Simulation summary

With r²SCAN, we obtain for Bi2GaZr3Hf3 (P-62m) a density of 10.71 g/cm³, a mean distance to the nearest neighbour of 2.860 Å, a lattice constant a of 7.631 Å, a lattice constant c of 3.989 Å, a mean distance from Hf to its 11 nearest neighbours of 3.110 Å and a mean distance from Zr to its 11 nearest neighbours of 3.219 Å. With GGA-PBEsol, we obtain for Sb_{As} (site 1 of 3) in CuGe3As4 (Pmn21) (substitution level 1/16) a density of states within about 0.4 eV of the Fermi level of 0.333 states/eV per atom. Calculations on the (110) surface of LiScPdSn (F-43m) (9.1 Å film) with r²SCAN+D3(BJ) yield a work function of 2.8 eV. With GGA-PBEsol, we obtain for C substituting for N (site 1 of 6) in Sc4InAlN6 (P3m1) (1 in 24) a substitution energy of 4.1 eV. Calculations on Ag substituting for In in Pt9ZnIn2 (P4/mmm) (1 in 4) with GGA-PBEsol yield a substitution energy of 1.8 eV. With HSE, we obtain for neutral v_{In} (site 4 of 6) in AlIn6P3As4 (Cm) (42-atom host supercell, chemical potentials taken from the elemental phases) (remark: doubtful: it includes the strain energy of another functional's geometry) a defect formation energy of 1.8 eV. Calculations on CdZr (P4/nmm) with LDA yield a density of states within about 0.4 eV of the Fermi level of 0.734 states/eV per atom. Calculations on LaPdNiGe2 (P4/nmm) with SOGGA yield a volume of 17 Å³ per atom.